{"compound": "LaRhIn2", "space_group": "Cmcm", "system": "(130) surface", "method": "r2SCAN", "surface formation energy [J/m²]": 0.91}
{"compound": "ilmenite-type CuVO3(20-25) slab", "space_group": "R-3", "method": "r2SCAN", "surface formation energy [J/m²]": 0.61}
{"compound": "Ba6Ru3O12Cl2", "space_group": "P-3m1", "system": "(01-11) surface", "method": "r2SCAN", "remark": "may be polar", "surface formation energy [J/m²]": 0.58}
{"compound": "La2Ir2Si", "space_group": "C2/c", "system": "(31-1) surface", "method": "r2SCAN", "surface formation energy [J/m²]": 1.06}
{"compound": "orthorhombic Pb23HgO24(011) slab", "space_group": "Amm2", "method": "r²SCAN+rVV10", "surface formation energy [J/m²]": 0.39}
{"compound": "orthorhombic ScNbB3(010) slab", "space_group": "Cmcm", "method": "r2SCAN", "surface formation energy [J/m²]": 3.15}
{"compound": "triclinic NiGa3(NO2)4(NO3)16(110) slab", "space_group": "P1", "method": "r²SCAN+rVV10", "remark": "may be polar", "surface formation energy [J/m²]": 0.24}
{"compound": "LaIn3Al8Sb12", "space_group": "P1", "system": "(001) surface", "method": "r2SCAN", "surface formation energy [J/m²]": 0.54}